Computed values

* hexagonal CMo [P-6m2], palladium diffusion by exchange with a vacancy, substitutional on the C site, paired with V_C: r2SCAN meta-GGA (remark: this method missed its lab check; an upper bound) activation energy of diffusion at a fixed vacancy concentration 2.19 eV
* trigonal Al3Ni2 [P-3m1], cobalt diffusion by exchange with a vacancy, substitutional on the Ni site, paired with V_Ni: RPBE on r2SCAN geometries (remark: the same calculation in r2SCAN missed its lab check) activation energy of diffusion at a fixed vacancy concentration 2.52 eV
* hexagonal B2Nb [P6/mmm], rhenium diffusion by exchange with a vacancy, substitutional on the Nb site, paired with V_Nb: optB86b-vdW on r2SCAN geometries (remark: the same calculation in r2SCAN missed its lab check) activation energy of diffusion at a fixed vacancy concentration 4.88 eV
* cubic AlSc [Pm-3m], potassium diffusion by exchange with a vacancy, substitutional on the Al site, paired with V_Al: r2SCAN meta-GGA (remark: this method missed its lab check; the whole cell distorts, so it may depend on the cell's size) activation energy of diffusion at a fixed vacancy concentration 2.31 eV
* Mo3Al [Pm-3n], Co migration by the vacancy mechanism, on Mo's site, paired with a vacancy of Mo: PBEsol on r2SCAN geometries (remark: the same calculation in r2SCAN missed its lab check; an upper bound) activation energy of diffusion at a fixed vacancy concentration 2.52 eV
* cubic CZr [Fm-3m], rhenium diffusion by exchange with a vacancy, substitutional on the Zr site, paired with V_Zr: PBEsol on r2SCAN geometries (remark: the same calculation in r2SCAN missed its lab check; a lower path may be missing) activation energy of diffusion at a fixed vacancy concentration 3.91 eV
* cubic AlNi [Pm-3m], potassium diffusion by exchange with a vacancy, substitutional on the Ni site, paired with V_Ni: PBEsol on r2SCAN geometries (remark: the same calculation in r2SCAN missed its lab check; may not be converged with the cell's size; an upper bound) activation energy of diffusion at a fixed vacancy concentration 2.49 eV
* hexagonal NV [P-6m2], iridium diffusion by exchange with a vacancy, on the V sublattice, in a pair with one V vacancy: optB86b-vdW on r2SCAN geometries (remark: the same calculation in r2SCAN missed its lab check) activation energy of diffusion at a fixed vacancy concentration 2.27 eV
* hexagonal CW [P-6m2], indium diffusion by exchange with a vacancy, substitutional on the C site, paired with V_C: PBEsol on r2SCAN geometries (remark: the same calculation in r2SCAN missed its lab check; an upper bound) activation energy of diffusion at a fixed vacancy concentration 2.65 eV
* hexagonal NbSi2 [P6_222], copper diffusion by exchange with a vacancy, substitutional on the Nb site, paired with V_Nb: optB86b-vdW on r2SCAN geometries (remark: the same calculation in r2SCAN missed its lab check; an upper bound) activation energy of diffusion at a fixed vacancy concentration 4.17 eV
* cubic Al2Pt [Fm-3m], yttrium diffusion by exchange with a vacancy, substitutional on the Al site, paired with V_Al: optB86b-vdW on r2SCAN geometries (remark: the same calculation in r2SCAN missed its lab check; may not be converged with the cell's size) activation energy of diffusion at a fixed vacancy concentration 0.37 eV
* cubic AlRu [Pm-3m], vanadium diffusion by exchange with a vacancy, substitutional on the Al site, paired with V_Al: r2SCAN meta-GGA (remark: this method missed its lab check; a lower, disordered structure isn't counted; a lower path may be missing; the vacancy wasn't relaxed in its final electronic state) activation energy of diffusion at a fixed vacancy concentration 3.72 eV